Computed values

Formula & System & Functional & Remark & Result \\
\hline
gaseous ZrMeCl2 & name: dichloro(methyl)zirconium & B2GP-PLYP-D3(BJ)//ωB97X-D3(BJ) & not checked against measurements & vertical ionization energy 7.62 eV; adiabatic ionization energy 7.28 eV; vertical electron affinity 1.00 eV \\
originally bare (010) face of alpha-MoO3 with 1.5 oxygen atoms removed per square nanometer and 2 F put in place of each & reaction O(surface) + F2(g) → 2 F(surface) + 1/2 O2(g), lateral cell area of 1.29 nm² & RPBE//r²SCAN+rVV10 & not checked against measurements; the slab may be too thin & mean reaction energy (from zero up to this coverage) -3.13 eV \\
dissociative electron attachment to gas-phase AlH(PH3) yielding H⁻ and Al(PH3) & - & B2GP-PLYP-D3(BJ)//ωB97X-D3(BJ) & not checked against measurements & thermochemical threshold energy at 0 K 2.39 eV \\
bare molybdenum(110) & reaction HBpin → C6H12BO2* + H* (by C-H scission; HBpin = pinacolborane), cell footprint 1.12 nm², gas pressure set to 10 Pa & transition-state theory on rev-vdW-DF2//r²SCAN+rVV10 & this method missed its lab check on sticking probabilities; with estimated vibrations & log10 of the rate constant of the reaction from the adsorbed state in s⁻¹ (250 °C) 7.8 \\